Computed values

Compound & Symmetry & Functional & Remark & Ratio of bulk to shear moduli (K/G) & vl [km s⁻¹] & Transverse acoustic velocity [km s⁻¹] & Average sound speed v_avg [km s⁻¹] & ΘD [K] & Amorphous limit of the lattice thermal conductivity [W m⁻¹ K⁻¹] \\
\hline
Fe₂Co₂Al & #166 & r²SCAN & metallic, and in good metals electrons carry most of the heat & 1.65 & 6.58 & 3.81 & 4.23 & 556 & 1.5 \\